Calculated properties

When ZrOS [P213] is calculated with r2SCAN meta-GGA (remark: without LO-TO splitting), the top zone-centre optical mode is 579 cm^-1.

We ran r2SCAN+rVV10 on Cd₂As₃I [C2/c, #15] (remark: without LO-TO splitting) and found that its top zone-centre optical mode is 265 cm^-1.